Computed values

formula & symmetry & case & functional & remark & result \\
\hline
diamond-cubic Ge & Fd-3m & Ga on Ge's site next to N on Ge's site, in its lowest form at each charge & HSE & - & CTL (0/-1) referenced to the valence band edge, cell volume changed hydrostatically by -1.5% 0.566 eV; CTL (0/-1) referenced to the valence band edge, cell volume changed hydrostatically by +1.5% 0.510 eV; E$_{v}$-referenced 0/-1 charge-state transition energy at -2% biaxial strain in the (001) plane, most favourable orientation 0.472 eV; E$_{v}$-referenced 0/-1 charge-state transition energy at +2% biaxial strain in the (001) plane, most favourable orientation 0.301 eV; ε(0/-1) − E$_{VBM}$ for the lowest-energy orientation under [110] uniaxial stress at -1% strain 0.472 eV; ε(0/-1) − E$_{VBM}$ for the lowest-energy orientation under [110] uniaxial stress at +1% strain 0.471 eV \\
Ru_Cu at the (112)[1$\bar{1}$0] symmetric tilt grain boundary in θ-CuAl$_{2}$ & - & 0.83 nm² per solute atom & GGA-PBEsol & not checked against measurements; the fracture surfaces are metastable & Rice-Wang change in work of separation per solute atom, solute at its most stable site on either fracture surface (negative if embrittling) 0.63 eV \\